Calculated properties

formula & symmetry & method & result \\
\hline
MgCdPdF6 (magnesium cadmium palladium fluoride) & P-31c & r2SCAN & electrons per atom (filled shells, Cd 4d) 10; band centre from the valence band top (filled shells, Cd 4d) -6.21 eV; electrons per atom (filled shells, Pd 4d) 8.3; band centre from the valence band top (filled shells, Pd 4d) -1.51 eV; electrons per atom (filled shells, F 2p) 5.8; band centre from the valence band top (filled shells, F 2p) -3.55 eV \\
Li3Sn2Cl7 (lithium tin chloride) & Cmc21 & r2SCAN & electrons per atom (filled shells, Sn 5s) 1.9; band centre from the valence band top (filled shells, Sn 5s) -4.40 eV; electrons per atom (filled shells, Sn 5p) 1.3; electrons per atom (filled shells, Cl 3p) 5.6; band centre from the valence band top (filled shells, Cl 3p) -2.44 eV \\
La2Pd2Pb intermetallic & P4/mbm & r2SCAN & electrons per atom (filled shells, Pb 6s) 1.6; band centre from the Fermi level (filled shells, Pb 6s) -8.76 eV; electrons per atom (filled shells, Pb 6p) 2.7; band centre from the Fermi level (filled shells, Pb 6p) -2.08 eV \\
TlUCl6 (thallium uranium chloride) & C2/m & r2SCAN+U & electrons per atom (filled shells, Tl 6s) 2.0; band centre from the valence band top (filled shells, Tl 6s) -2.80 eV; electrons per atom (filled shells, Tl 6p) 0.6; electrons per atom (filled shells, U 6d) 2.5; electrons per atom (filled shells, U 5f) 2.6; band centre from the valence band top (filled shells, U 5f) -0.70 eV \\